Simulation summary

r2SCAN predicts that scandium tungsten carbide (Sc4W4C7) (No. 160) has a bulk modulus B0 of 211 GPa.
r2SCAN gives barium lead bismuth oxide (Ba3PbBi4O12) (No. 1) a modulus of rigidity (G) of 47 GPa and a modulus of elasticity in tension of 122 GPa.
r2SCAN+rVV10 gives Ba3ZnRuIrO9 (P-3m1) an elongation of the equilibrium morphology of 1.07, a flatness of the Wulff polyhedron of 1, a Wulff area ratio A_{hkl}/A_total for the dominant form of 23 %, an area-weighted mean surface energy from the Wulff construction of 1.17 J/m2, an E_f of a 5 nm nanoparticle of -1.974 eV atom⁻¹ and a sphericity of the equilibrium crystal shape of 0.95.
r2SCAN predicts that the (100) face of magnesium nickel copper antimonide (Mg9Ni4Cu5Sb9) (No. 119) (remark: on (100), nearest to Ni) has a r2SCAN activation energy for H2 dissociation from the gas phase of 0.1 eV.
r2SCAN predicts that intermetallic PrMg2Ni9 (No. 166) (remark: 4f moments left out) has a site magnetic moment (max.) of 0.45 μ_B, a saturation magnetization of 0.24 T, a spin polarization ratio at the Fermi energy (absolute value) of 51 % and an energy of the lowest non-ferromagnetic order relative to the ferromagnetic state of 13 meV per magnetic atom.
r2SCAN predicts that Gd25Rh53 (R3) has a density of 11.31 g/cc, an energy relative to competing phases of 4 meV atom⁻¹, a cohesive energy Ec of 5.69 eV atom⁻¹ and a D(EF) of 0.50 per eV per atom.
r2SCAN predicts that the (001) face of intermetallic BaNi5Ga3 (No. 123) (spin-restricted) has a vacuum work function of 1.51 eV.
PBEsol predicts that tantalum palladium antimonide (Ta6PdSb) (No. 63) has a magnetic moment of 0.00 Bohr magnetons per atom.
HSE06 predicts that copper titanium sulfide (CuTiS2) (No. 160) has a theoretical minimum direct band gap of 0.79 eV.
r2SCAN gives the (110) face of intermetallic YMg4Cu (No. 65) (remark: on (110), next to Mg and Y) a H2 dissociated-state energy with the fragments next to each other (r2SCAN meta-GGA) of -0.40 eV.
r2SCAN+rVV10 predicts that NaSr4Ni6Zn2Si (No. 164) has a modulus of rigidity (G) of 18 GPa and a modulus of elasticity in tension of 47 GPa.
HSE06+D3 predicts that MgAl2Se4 (R-3m) has a theoretical minimum direct band gap of 2.26 eV, a theoretical band gap with SOC of 2.12 eV, a density of 4.08 g/cc and an energy relative to competing phases of 43 meV atom⁻¹.
HSE06 predicts that MgIn4ON4 (Pmn21) has a theoretical minimum direct band gap of 0.79 eV and a theoretical band gap with SOC of 0.79 eV.
r2SCAN predicts that Nd3Ge2Si4N11 (No. 100) (remark: 4f moments left out) has a magnetic moment of 0.00 Bohr magnetons per atom.
r2SCAN+rVV10 predicts that BiThO (P4/nmm) has a ΔHf of -2.33 eV atom⁻¹.
r2SCAN gives the (11-20) face of CrZr15O6N18 (No. 146) (spin-restricted) a surface energy per unit area of 1.47 J/m2.